1. MgTaNi2 in P4/mmm: r2SCAN 400–700 nm absorption cross section per volume of a sphere in water in the small-particle limit 19 μm²/μm³, 700–1350 nm absorption cross section per volume of a sphere in water in the small-particle limit 5.2 μm²/μm³
2. Ta2IrS6 in C2/m: r2SCAN+rVV10 400–700 nm absorption cross section per volume of a sphere in water in the small-particle limit 9.5 μm²/μm³, 700–1350 nm absorption cross section per volume of a sphere in water in the small-particle limit 6.0 μm²/μm³
3. BaAu2SnSb in I-4m2: r2SCAN+rVV10 400–700 nm absorption cross section per volume of a sphere in water in the small-particle limit 23 μm²/μm³, 700–1350 nm absorption cross section per volume of a sphere in water in the small-particle limit 4.3 μm²/μm³
4. ScPt2Ge in P63/mmc: r2SCAN 400–700 nm absorption cross section per volume of a sphere in water in the small-particle limit 14 μm²/μm³, 700–1350 nm absorption cross section per volume of a sphere in water in the small-particle limit 5.7 μm²/μm³
5. Ag6ZnAl in P4/mmm: r2SCAN 400–700 nm absorption cross section per volume of a sphere in water in the small-particle limit 27 μm²/μm³, 700–1350 nm absorption cross section per volume of a sphere in water in the small-particle limit 1.2 μm²/μm³
6. Sr2CdZn4Sn3 in P-4m2: r2SCAN 400–700 nm absorption cross section per volume of a sphere in water in the small-particle limit 11 μm²/μm³, 700–1350 nm absorption cross section per volume of a sphere in water in the small-particle limit 6.3 μm²/μm³
7. Mg6Zn6In in Immm: r2SCAN 400–700 nm absorption cross section per volume of a sphere in water in the small-particle limit 5.3 μm²/μm³, 700–1350 nm absorption cross section per volume of a sphere in water in the small-particle limit 1.3 μm²/μm³
8. Hf2TaGe6 in C222: r2SCAN 400–700 nm absorption cross section per volume of a sphere in water in the small-particle limit 9.5 μm²/μm³, 700–1350 nm absorption cross section per volume of a sphere in water in the small-particle limit 3.8 μm²/μm³